Simulation summary

Compound & Space group & Case & Functional & Remark & Result \\
\hline
YCuO3 & #57 & - & r2SCAN & - & hole effective mass (harmonic mean over directions) 1.244 m0; median photon energy of the optical transitions 3.139 eV \\
Cs2Te5 & #12 & - & r2SCAN & - & hole effective mass (harmonic mean over directions) 0.430 m0 \\
C7H5As & #7 & - & rVV10 & - & hole effective mass (harmonic mean over directions) 1.534 m0; Voigt–Reuss–Hill shear modulus 3.18 GPa; aggregate Young's modulus Y (VRH) 8.53 GPa; ν_VRH 0.343 \\
MgTaVO6 & #8 & - & r2SCAN & doubtful & hole effective mass (harmonic mean over directions) 2.105 m0 \\
Se2S & #4 & at p = 8 GPa & LDA & - & hole effective mass (harmonic mean over directions) 0.163 m0 \\
Na2ScBiSe2S2 & #10 & under biaxial strain of +1% in the (001) plane & PBEsol & - & hole effective mass (harmonic mean over directions) 0.393 m0; median photon energy of the optical transitions 4.043 eV; strain energy per atom 1.361 meV atom⁻¹; average in-plane stress (σxx + σyy)/2 (tensile > 0) 1.017 GPa \\
Ge3Si & C2/m & +1.5% uniaxial strain along [100], other dimensions held & PBEsol & doubtful: the gap is so narrow that the bands may be inverted & hole effective mass (harmonic mean over directions) 0.071 m0 \\
Ga6AlP6Sb & R3m & - & GAM & doubtful: the gap is so narrow that the bands may be inverted & hole effective mass (harmonic mean over directions) 0.232 m0 \\
TiSOCl6 & #2 & under biaxial strain of -2% in the (001) plane & SOGGA11 & - & hole effective mass (harmonic mean over directions) 2.889 m0 \\
rhombohedral KNbO3 & #160 & - & PBEsol & doubtful & hole effective mass (harmonic mean over directions) 1.663 m0 \\
Hf4PdPtNi2Si4 & #6 & - & r2SCAN & - & hole effective mass (harmonic mean over directions) 0.624 m0 \\
WMo2S3Se3 & #8 & - & rev-vdW-DF2 & - & hole effective mass (harmonic mean over directions) 0.809 m0 \\